First-principles data

* α-Al2O3 (R-3c), interstitial H next to interstitial O, charge +1, atom: O with 1 H at 1.05 Å, 4 Al at 1.91 to 2.29 Å and 1 O at 2.39 Å, 1.1 Å from the defect: HSE06 ΔSCF on r2SCAN geometries (remark: such values missed their lab check) O 1s XPS chemical shift relative to the defect-free host 1.91 eV
* amorphous InGaZnO4 of low density (5.53 g/cm³), O atom (neighbours Ga at 1.89 Å (which has 5 O), Zn at 1.94 Å (4 O), Zn at 1.95 Å (4 O); 2.92 Å from the defect) at interstitial H (charge -1; as H on metal; nearest metals Zn at 1.6 Å, Zn at 1.7 Å, In at 2.3 Å, Ga at 3.3 Å and Zn at 3.5 Å): LAK ΔSCF on r2SCAN geometries (remark: not checked against measurements; a learned potential made the glass; usually not the lowest form at this charge; without the cell's charged background, about 0.2 eV higher per unit of positive charge) core-electron binding energy shift ΔCEBE of O 1s from the O mean in the defect-free film -0.37 eV
* (101) surface of α-cristobalite SiO$_{2}$ with a single-silanol density of 4.9 nm⁻², O atom (in C4H11O3Si; bonded to C and Si; accepting an H bond from O) of the adsorbed product of the step O-Si(OEt)3* + H2O → O-Si(OH)(OEt)2* + EtOH (earlier: Si(OEt)4 binds at O-H and loses OEt as EtOH), adsorbate coverage of 0.61 per nm²: HSE06 ΔSCF on r2SCAN+rVV10 geometries (remark: not checked against measurements; the product may have lower forms) O 1s binding energy shift vs. O bound to C and Si in gaseous Si(OEt)4 0.64 eV
* amorphous HfO2 between Ru(0001) electrodes, O atom (bonded to 2 Hf at 2.04 to 2.25 Å and 2 Ru at 2.17 to 2.21 Å; 1.7 Å into the amorphous HfO2 from the electrode's outer plane) in a stack: PBEsol ΔSCF on r2SCAN geometries (remark: atoms' shifts narrowly missed their lab check; one small model of the interface; the stack has a lower, rebuilt form; the shift's zero is unsure by a few tenths of an eV) O 1s CLS vs. mean BE in a-HfO$_{2}$ at 3–5.5 Å from the metal 0.02 eV, initial-state component of the O 1s BE shift (vs. mean BE 3–5.5 Å from the metal in a-HfO$_{2}$) 0.96 eV, final-state part of the O 1s CLS (vs. a-HfO$_{2}$ mean, 3–5.5 Å from the metal) -0.94 eV
* amorphous In-Ga-Zn oxide (In:Ga:Zn = 1:2:1), O atom (of a hydroxyl; neighbours In at 2.12 Å (which has 6 O), In at 2.31 Å (6 O); H at 0.967 Å; 0.97 Å from the defect) at interstitial H (charge +1; as a hydroxyl; nearest metals In at 2.7 Å, Ga at 2.9 Å, In at 2.9 Å, Ga at 3.2 Å and Ga at 3.3 Å): HSE06 ΔSCF on r2SCAN geometries (remark: a learned potential made the glass; includes a lasting rearrangement of the glass; without the cell's charged background, about 0.2 eV higher per unit of positive charge) core-electron binding energy shift ΔCEBE of O 1s from the O mean in the defect-free film 0.89 eV
* clean Cu(111), O atom (bonded to 2 H, and to Cu of the surface) of intact adsorbed H2O, adsorbate coverage of 1.14 per nm²: r2SCAN ΔSCF on r2SCAN+rVV10 geometries (remark: not checked against measurements) E$_{B}$(O 1s) + Φ(adsorbate-free surface) − E$_{B}$(O 1s of O bonded to 2 H in gas-phase H$_{2}$O) -1.82 eV, O 1s BE shift due to initial-state effects, relative to O with bonds to 2 H in H$_{2}$O vapor, with the adsorbate-free surface's WF added 1.95 eV, screening contribution ΔE$_{scr}$ to the O 1s XPS shift from O with 2 H nearest neighbours in H$_{2}$O vapour, after adding the surface's pre-adsorption work function -3.77 eV
* a-In–Ga–Zn–O with cation ratio In:Ga:Zn = 5:1:3, O atom (neighbours Zn at 1.84 Å (which has 4 O), In at 2.07 Å (5 O), In at 2.12 Å (5 O); 3.06 Å from the defect) at an O vacancy holding one H (charge +1; as H on metal; the missing O was bonded to 3 In and 1 Zn; nearest metals In at 1.9 Å, In at 2.5 Å, In at 2.5 Å, Zn at 2.6 Å and In at 3.3 Å): r2SCAN ΔSCF (remark: not checked against measurements; a learned potential made the glass; includes a lasting rearrangement of the glass; without the cell's charged background, about 0.2 eV higher per unit of positive charge) core-electron binding energy shift ΔCEBE of O 1s from the O mean in the defect-free film -0.70 eV
* baddeleyite-type HfO$_{2}$, Ti–O defect pair (Ti$_{Hf}$–O$_{i}$), charge +2, atom: O with 2 O at 1.46 to 1.49 Å, 1 Ti at 2.20 Å and 1 Hf at 2.70 Å, part of the defect: PBEsol ΔSCF on r2SCAN geometries (remark: such values missed their lab check; less sure, as charge may have moved towards the hole) O 1s core-level shift with respect to the site-averaged pristine bulk value 5.17 eV
* Si$_{4}$O$_{5}$N$_{2}$/Si(001), O atom (bonded to 2 Si at 1.63 to 1.65 Å with an angle of 120°; 5.2 Å from the defect's centre; 1.9 Å into the Si from the interface) at interstitial H (charge 0; spin moment 1 μB; 0.4 Å into the Si from the interface) in a stack: r2SCAN ΔSCF on HSE06 geometries (remark: atoms' shifts narrowly missed their lab check; one small model of the interface; the mean of any spin-split line) ΔE$_{B}$(O 1s) relative to the same atom in the defect-free system 0.01 eV
* amorphous In-Ga-O with In:Ga = 1:1, O atom (neighbours In at 2.17 Å (which has 5 O), In at 2.18 Å (4 O), In at 2.25 Å (6 O), In at 2.51 Å (6 O); 2.57 Å from the defect) at an O vacancy holding one H (charge +1; as H on metal; the missing O was bonded to 3 In; nearest metals In at 2.0 Å, In at 2.1 Å, In at 2.5 Å, Ga at 3.2 Å and In at 3.5 Å): LAK ΔSCF on r2SCAN geometries (remark: not checked against measurements; a learned potential made the glass; without the cell's charged background, about 0.2 eV higher per unit of positive charge) core-electron binding energy shift ΔCEBE of O 1s from the O mean in the defect-free film 0.08 eV
* Ru(0001)-(2×2) with 0.25 ML of O in hcp sites, O atom (in C8H10O2Ru; bonded to C, and to Ru of the surface; one of 2 alike) of the adsorbed product of the step Ru(dmbd)(CO)3 → Ru(dmbd)(CO)2* + CO* (dmbd = 2,3-dimethylbutadiene), adsorbate coverage of 0.99 per nm²: RPBE ΔSCF on r2SCAN+rVV10 geometries (remark: not checked against measurements; the product may have lower forms) O 1s binding energy shift vs. C-bonded O in gaseous Ru(dmbd)(CO)$_{3}$ after adding the work function of the surface without the adsorbate -2.94 eV
* amorphous Al$_{2}$O$_{3}$ film on amorphous SiO$_{2}$, O atom (bonded to 1 Si at 1.60 Å and 1 Al at 1.77 Å with an angle of 131°; 0.5 Å into the amorphous Al2O3 from the interface) in a stack: r2SCAN ΔSCF on HSE06 geometries (remark: atoms' shifts narrowly missed their lab check; one small model of the interface) O 1s chemical shift from the average binding energy in the bulk-like region of the amorphous Al$_{2}$O$_{3}$ -0.44 eV
* In$_{2}$O$_{3}$ (amorphous), O atom (of a hydroxyl; neighbours In at 2.09 Å (which has 5 O), In at 2.40 Å (4 O), In at 2.49 Å (6 O); H at 0.982 Å; 0.98 Å from the defect) at interstitial H (charge -1; as a hydroxyl; nearest metals In at 2.7 Å, In at 2.8 Å, In at 2.9 Å, In at 3.0 Å and In at 3.1 Å): r2SCAN ΔSCF (remark: a learned potential made the glass; it may ionize in a larger cell; metals trap two of the electrons, and in HSE06 such forms are almost never as stable as charge +1; without the cell's charged background, about 0.2 eV higher per unit of positive charge) core-electron binding energy shift ΔCEBE of O 1s from the O mean in the defect-free film 0.94 eV
* amorphous In-Zn oxide (In:Zn = 1:2), random atom, defect-free: LAK ΔSCF on r2SCAN geometries (remark: not checked against measurements; a learned potential made the glass) highest of 16 site-resolved oxygen 1s binding-energy shifts, with the oxygen mean in the defect-free film taken as zero 0.48 eV, intersite spread in the chemical shift of the O 1s photoelectron binding energy (1σ, 16 sites) 0.28 eV, chemical shift of the O 1s binding energy with respect to its average in the defect-free film, averaged over the 3 O atoms bound to 2 In and 2 Zn -0.01 eV, chemical shift of the O 1s binding energy with respect to its average in the defect-free film, averaged over the 3 O atoms bound to 3 In and 1 Zn 0.09 eV, chemical shift of the O 1s binding energy with respect to its average in the defect-free film, averaged over the 4 O atoms bound to 1 In and 3 Zn 0.05 eV, avg. ΔBE(Zn 2p) (4 sites, vs. mean Zn BE of the defect-free film) 0.24 eV
* Mo(110)/m-HfO$_{2}$(010)/Mo(110) MIM structure with 5.6 added oxygen atoms per nm², O atom (bonded to 4 Hf at 2.12 to 2.31 Å; 4.3 Å into the monoclinic HfO2(010) from the electrode's outer plane) in a stack: r2SCAN ΔSCF (remark: atoms' shifts narrowly missed their lab check; one small model of the interface; the shift's zero is unsure by a few tenths of an eV) O 1s core-level shift with respect to the mean binding energy 3–5.5 Å from the metal in m-HfO$_{2}$(010) 0.32 eV
* Al$_{2}$O$_{3}$/Ge(001), O atom (bonded to 2 Ge at 1.91 Å and 1 Al at 1.91 Å; 0.5 Å into the amorphous Al2O3 from the interface) in a stack: HSE06 ΔSCF (remark: atoms' shifts narrowly missed their lab check; one small model of the interface) O 1s chemical shift from the average binding energy in the bulk-like region of the amorphous Al$_{2}$O$_{3}$ 0.68 eV
* ZrO$_{2}$/SiO$_{2}$ (IL)/Si(001), O atom (bonded to 2 Si at 1.64 to 1.65 Å with an angle of 167°; 2.6 Å into the amorphous SiO2 from the Si/SiO2 interface at the channel's lower face) in a stack: r2SCAN ΔSCF on HSE06 geometries (remark: atoms' shifts narrowly missed their lab check; one small model of the interface) O 1s core-electron binding-energy shift ΔE$_{b}$ against the interior average of the amorphous SiO$_{2}$ on the top face of the channel 0.19 eV
* Mo(110), with half a layer of O in threefold hollows (2×1), O atom (bonded to C, and to 2 Mo of the surface) of intact adsorbed butanal, coverage 0.89 per nm²: RPBE ΔSCF on r2SCAN+rVV10 geometries (remark: not checked against measurements) core-level O 1s binding-energy shift (relative to O bonded to C in gaseous butanal, after adding the adsorbate-free surface's work function) -2.06 eV
* amorphous La$_{2}$O$_{3}$ film on amorphous SiO$_{2}$, O atom (bonded to 4 La at 2.35 to 2.65 Å; 5.6 Å into the amorphous La2O3 from the interface) in a stack: PBEsol ΔSCF on HSE06 geometries (remark: atoms' shifts narrowly missed their lab check; one small model of the interface) O 1s chemical shift from the average binding energy in the bulk-like region of the amorphous La$_{2}$O$_{3}$ 0.01 eV, initial-state O 1s CLS (vs. a-La$_{2}$O$_{3}$ interior average) -0.04 eV, final-state (relaxation) component of the O 1s chemical shift referenced to the mean peak position inside the amorphous La$_{2}$O$_{3}$ 0.05 eV
* a-In–Ga–Zn–O with cation ratio In:Ga:Zn = 3:1:2, O atom (neighbours In at 2.03 Å (which has 5 O), In at 2.05 Å (6 O), In at 2.08 Å (6 O)), pristine, quenched model 3: LAK ΔSCF on r2SCAN geometries (remark: not checked against measurements; a learned potential made the glass) core-electron binding energy shift ΔCEBE of O 1s from the O mean in the defect-free film -0.17 eV
* amorphous In-Ga-O with In:Ga = 3:1, O atom (neighbours Ga at 1.84 Å (which has 3 O), Ga at 1.95 Å (4 O), In at 2.20 Å (6 O); 2.4 Å from the defect) at an O vacancy holding one H (charge +1; as H on metal; the missing O was bonded to 1 In and 2 Ga; nearest metals Ga at 1.8 Å, Ga at 2.2 Å, In at 2.3 Å, In at 3.2 Å and Ga at 3.2 Å): r2SCAN ΔSCF (remark: not checked against measurements; a learned potential made the glass; without the cell's charged background, about 0.2 eV higher per unit of positive charge) core-electron binding energy shift ΔCEBE of O 1s from the O mean in the defect-free film 0.58 eV
* monoclinic HfZrO$_{4}$ (Pc), vacancy–H defect pair (V$_{Zr}$–H$_{i}$), polar orthorhombic phase, Hf and Zr in alternate (001) planes, charge -1, atom: O with 1 H at 0.98 Å and 2 Hf at 2.09 to 2.15 Å, 1.0 Å from the defect: PBEsol ΔSCF on r2SCAN geometries (remark: such values missed their lab check) oxygen 1s core-electron binding energy minus its value at the same site in the defect-free lattice 1.22 eV, O 1s core-level shift with respect to the site-averaged pristine bulk value 0.99 eV
* bare Rh(111), O atom (in CO; bonded to C) of reacted COS (split into CO (on Rh) and S (on Rh)), coverage 1.01 per nm²: RPBE ΔSCF on r2SCAN+rVV10 geometries (remark: not checked against measurements; other products may be lower) ΔE$_{B}$(O 1s) relative to C-bonded O in COS gas with the surface's pre-adsorption work function added -4.96 eV
* amorphous In-Ga-Zn oxide (In:Ga:Zn = 1:3:2), O atom (neighbours Ga at 1.98 Å (which has 5 O), Zn at 1.98 Å (4 O), Ga at 2.02 Å (3 O), Zn at 2.05 Å (4 O); 3.27 Å from the defect) at an O vacancy holding one H (charge -1; as H on metal; the missing O was bonded to 1 In, 1 Ga and 2 Zn; nearest metals Zn at 1.4 Å, Ga at 1.6 Å, Zn at 2.3 Å, In at 2.4 Å and Ga at 3.4 Å): r2SCAN ΔSCF (remark: not checked against measurements; a learned potential made the glass; it may ionize in a larger cell; metals trap two of the electrons, and in HSE06 such forms are almost never as stable as charge +1; without the cell's charged background, about 0.2 eV higher per unit of positive charge) core-electron binding energy shift ΔCEBE of O 1s from the O mean in the defect-free film 0.09 eV
* amorphous HfO$_{2}$ film on amorphous Al$_{2}$O$_{3}$, O atom (bonded to 3 Hf at 2.03 to 2.24 Å; 1.8 Å from the defect's centre; 2.5 Å into the amorphous HfO2 from the interface) at an O vacancy (charge +1; spin moment 1 μB; 4.1 Å into the amorphous HfO2 from the interface) in a stack: HSE06 ΔSCF (remark: atoms' shifts narrowly missed their lab check; one small model of the interface; the mean of any spin-split line; includes a wider rearrangement of the stack) O 1s core-electron binding energy shift (ΔCEBE), zeroed at the interior average of the amorphous HfO$_{2}$ film without the defect 0.65 eV
* a-In–Ga–Zn–O with cation ratio In:Ga:Zn = 1:4:1, O atom (of a hydroxyl; neighbours Ga at 1.92 Å (which has 5 O), Ga at 2.02 Å (4 O); H at 0.969 Å; 0.97 Å from the defect) at interstitial H (charge -1; as a hydroxyl; nearest metals Ga at 2.4 Å, Ga at 2.5 Å, Ga at 2.9 Å, In at 3.1 Å and Ga at 3.3 Å): LAK ΔSCF on r2SCAN geometries (remark: a learned potential made the glass; metals trap two of the electrons, and in HSE06 such forms are almost never as stable as charge +1; without the cell's charged background, about 0.2 eV higher per unit of positive charge) core-electron binding energy shift ΔCEBE of O 1s from the O mean in the defect-free film 0.61 eV
* a-In–Ga–Zn–O with cation ratio In:Ga:Zn = 10:1:1, O atom (neighbours Ga at 1.89 Å (which has 4 O), In at 2.14 Å (5 O), In at 2.26 Å (5 O), Zn at 2.28 Å (4 O); 2.5 Å from the defect) at an O vacancy holding one H (charge +1; as H on metal; the missing O was bonded to 2 In, 1 Ga and 1 Zn; nearest metals In at 2.1 Å, Zn at 2.2 Å, In at 2.2 Å, Ga at 2.4 Å and In at 3.6 Å): LAK ΔSCF on r2SCAN geometries (remark: not checked against measurements; a learned potential made the glass; without the cell's charged background, about 0.2 eV higher per unit of positive charge) core-electron binding energy shift ΔCEBE of O 1s from the O mean in the defect-free film 0.79 eV
* p(2×2)-O/Ir(111) (0.25 ML, fcc hollow), O atom (bonded to S, and to Ir of the surface; one of 2 alike) of intact adsorbed SO2, adsorbate coverage of 0.98 per nm²: PBEsol ΔSCF on r2SCAN+rVV10 geometries (remark: not checked against measurements; a bond of the surface opens) ΔE$_{B}$(O 1s) relative to S-bonded O in SO$_{2}$ gas with the surface's pre-adsorption work function added -3.58 eV
* amorphous In-Ga-O with In:Ga = 1:2, O atom (of a hydroxyl; neighbours In at 2.14 Å (which has 6 O), In at 2.24 Å (6 O), In at 2.31 Å (5 O); H at 0.971 Å; 0.97 Å from the defect) at interstitial H (charge -1; as a hydroxyl; nearest metals In at 2.4 Å, In at 2.7 Å, In at 2.7 Å, In at 2.8 Å and In at 3.0 Å): r2SCAN ΔSCF (remark: a learned potential made the glass; it may ionize in a larger cell; metals trap two of the electrons, and in HSE06 such forms are almost never as stable as charge +1; includes a lasting rearrangement of the glass; without the cell's charged background, about 0.2 eV higher per unit of positive charge) core-electron binding energy shift ΔCEBE of O 1s from the O mean in the defect-free film 0.92 eV
* bare NiSi(010), in the setting Pnma, whose b is the shortest axis, O atom (bonded to 2 Si of the surface; one of 2 alike) of reacted O2 (split into 2 × O (on Si)), coverage 0.89 per nm²: r2SCAN ΔSCF on r2SCAN+rVV10 geometries (remark: not checked against measurements; the thin slab distorts; the surface is metastable, as it has a lower form; other products may be lower) E$_{B}$(O 1s) + Φ(adsorbate-free surface) − E$_{B}$(O 1s of O bonded to 2 H in gas-phase H$_{2}$O) -4.78 eV, O 1s BE shift due to initial-state effects, relative to O with bonds to 2 H in H$_{2}$O vapor, with the adsorbate-free surface's WF added 0.51 eV, screening contribution ΔE$_{scr}$ to the O 1s XPS shift from O with 2 H nearest neighbours in H$_{2}$O vapour, after adding the surface's pre-adsorption work function -5.29 eV
* HfO2/SiO2 on Si0.75Ge0.25(001) strained to Si, mean line of the regular O atoms inside the amorphous HfO2 in a stack: r2SCAN ΔSCF on HSE06 geometries (remark: one small model of the interface; the alloy is an ordered stand-in; includes this model's interface dipole) O 1s core-electron binding-energy shift ΔE$_{b}$ against the interior average of the amorphous SiO$_{2}$ on the top face of the channel -1.39 eV
* Cl-terminated Si(100)-(2×1) (one Cl per dimer atom), O atom (bonded to Ru, and to Si of the surface; one of 2 alike) of intact adsorbed RuO4, adsorbate coverage of 0.85 per nm²: PBEsol ΔSCF on r2SCAN+rVV10 geometries (remark: not checked against measurements; at best metastable, as a reacted form is lower; a bond of the surface opens; less sure, as electrons probably drifted into a level that the hole pulls down) O 1s core-electron binding energy shift (ΔCEBE) relative to O bound to Ru in an isolated RuO$_{4}$ molecule -2.91 eV